Calculated properties

optB88-vdW//rev-vdW-DF2 predicts that bond scission in Ta(CH<sub>2</sub>)(CH<sub>3</sub>)* to give Ta(CH<sub>3</sub>)* and CH<sub>2</sub>* on the N-terminated ε-TaN(10-11) slab (remark: this method puts whole depositions too far uphill) has a surface reaction energy ΔE, each adsorbate in its own cell of 0.17 eV. transition-state theory on r2SCAN+rVV10 gives the reaction O-WCl4* + H2O2 → O-WCl3(OOH)* + HCl (co-reactant's ligand exchange; following O-H* + WCl5 → O-WCl4* + HCl; the grafted W is bonded to one O and one OH of the surface) on α-cristobalite SiO<sub>2</sub>(101) with 4.9 single Si-OH groups per nm² (A = 1.63 nm² per surface cell) (remark: this method missed its lab check on barriers; a lower path may exist; the saddle may be that of another motion) a log10 r (r in s⁻¹ per free site), from the gas phase at 1 Torr and 300 °C of 4.1, a log10 r (r in s⁻¹ per free site), from the gas phase at 1 Torr and 400 °C of 3.9, a base-10 logarithm of the rate constant (s⁻¹) at 100 °C, with the adsorbed state as the initial state of 0.0, a base-10 logarithm of the rate constant (s⁻¹) at 200 °C, with the adsorbed state as the initial state of 2.9, a base-10 logarithm of the rate constant (s⁻¹) at 300 °C, with the adsorbed state as the initial state of 4.8 and a base-10 logarithm of the rate constant (s⁻¹) at 400 °C, with the adsorbed state as the initial state of 6.2. binary-encounter-Bethe (BEB) theory on G0W0 levels//ωB97X-D3(BJ) gives gaseous BMe2(O2CH) (name: (formato)dimethylborane) (remark: not checked against measurements) an electron-impact total ionization cross section (TICS) at 12 eV of 0.0568 Å², an electron-impact total ionization cross section (TICS) at 15 eV of 1.06 Å², an electron-impact total ionization cross section (TICS) at 20 eV of 3.78 Å², an electron-impact total ionization cross section (TICS) at 30 eV of 8.12 Å², an electron-impact total ionization cross section (TICS) at 50 eV of 12.0 Å² and an electron-impact total ionization cross section (TICS) at 70 eV of 13.0 Å². r2SCAN gives an O atom (bonded to 2 In and 1 Zn; 2.82 Å from the defect) at an O vacancy with one H 2.6 Å away (charge -1; as H on metal; the missing O was bonded to 2 In and 1 Zn; the metals nearest to the vacant site are In at 1.5 Å, In at 1.9 Å, Zn at 3.3 Å, Zn at 3.4 Å and Zn at 3.5 Å) in InGaZnO<sub>4</sub> (amorphous, low density, 5.53 g/cm³) (remark: such values missed their lab check; a learned potential made the glass; the structure isn't a minimum in HSE06; metals trap two of the electrons, and in HSE06 such forms are almost never as stable as charge +1) a ¹⁷O C_Q of 3.32 MHz and an electric-field-gradient (EFG) asymmetry η of 0.65. r2SCAN on r2SCAN+rVV10 geometries gives the reaction Mg-O + NH3 → Mg-NH2 + H-O of one molecule with one Mg-O bond in a-CaMgSi<sub>2</sub>O<sub>6</sub> (lowest value found among bonds of this type) (remark: the same calculation in r2SCAN+rVV10 missed its lab check on reaction energies; a learned potential made the glass; the search is unsure in glasses with a metal; the attacked bond doesn't fully break) a product-state energy with the free molecule plus empty glass as the zero of energy (negative = more stable) of 0.47 eV. r2SCAN+rVV10 on rev-vdW-DF2 geometries predicts that an ordered monolayer of the carboxylic acid C12H25NO2 (R-COOH → RCOO* + H*, R = 11-aminoundecyl, H* on a surface anion) on uncoated rutile-phase TiO<sub>2</sub>(110) (remark: not checked against measurements; sensitive to the slab's thickness; a small difference, which magnifies errors; at one density or more, protons moved, so the layer isn't quite the equation's product) has a ΔE per added molecule (2.61 → 3.49 molecules/nm², ΔE < 0 favorable) of -2.6 eV. r2SCAN gives an O atom (bonded to 3 In and 1 Ga; 2.91 Å from the defect) at an O vacancy (charge 0; the missing O was bonded to 3 In and 1 Ga; nearest metals Ga at 1.6 Å, In at 2.0 Å, In at 2.6 Å, In at 2.6 Å and In at 3.6 Å) in amorphous 3:2:1 indium-gallium-zinc oxide (remark: not checked against measurements; a learned potential made the glass; with the core hole its sign may differ) an initial-state O 1s core-level shift (CLS) from the mean O binding energy in the defect-free film of 0.56 eV and an initial-state chemical shift of the O 1s XPS binding energy from the same atom's defect-free value of 0.03 eV. PBE0-D3(BJ)/SMD//B3LYP-D4 predicts that aqueous-phase breaking of the Si–O bond in SiF-O by H<sub>3</sub>PO<sub>4</sub> at a corner of the triangular prism Si<sub>6</sub>O<sub>9</sub>, on the edge linking its two triangles, the remaining corners H-terminated, as a cluster model of SiO<sub>2</sub> (3 extra explicit H2O, [etchant] = 1 M, associative pathway) (remark: this method missed its lab check; in ωB97M-V/SMD it lies below a neighboring minimum, so is no barrier from that side) has a Gibbs energy ΔG of transition state 3 (hydrogen transfer step) with respect to infinitely separated reactants at 25 °C of 66.6 kJ/mol. RPBE//rev-vdW-DF2 predicts that the reaction Al(N(CH3)2)* + H* → Al* + HN(CH3)2* on Al-terminated Ni2Al3(10-11) (remark: the saddle is only one stage's, and another may be higher; DFT didn't follow the whole path) has a transition-state energy relative to the separately adsorbed reactants of 1.25 eV. r2SCAN gives interstitial O in amorphous In-Zn oxide (In:Zn = 2:1) (at a site where it rests at charge 0 as a peroxide ion, with O bonded to In at 2.26 Å, In at 2.31 Å, In at 2.34 Å, and O bonded to In at 2.22 Å, In at 2.33 Å, Zn at 2.47 Å, Fermi level at the conduction band minimum, against ½O2) (remark: a learned potential made the glass; not checked against measurements, and a related check on crystals missed; a single hole may be bound too weakly; one site in one model; includes a lasting rearrangement of the glass) an E<sub>f</sub> (q = -1) of -0.08 eV. rev-vdW-DF2 gives Nb on W's site beside Cl on S's site in free-standing monolayer 2H-WS2 (remark: not checked against measurements) an association energy (neutral pair from neutral constituents, > 0 is attractive) of 1.99 eV. r2SCAN on r2SCAN+rVV10 geometries predicts that a Cl atom (no bond to the surface; accepting an H bond from O) of reacted Cl2 (split into Cl (on Ge) and Cl (with no bond to the surface)) on Ge(100)-(2×1), with one OH and one H on each dimer, and every OH on the same side of the row (coverage 0.78 per nm²) (remark: other products may be lower) has a Bader charge on Cl in the ground state of -0.70 e, a Bader charge of Cl with the core hole (hole charge included) of -0.01 e and a gain in QTAIM electron population of the adsorbate due to the core hole (exaggerates the charge transfer) of 0.29.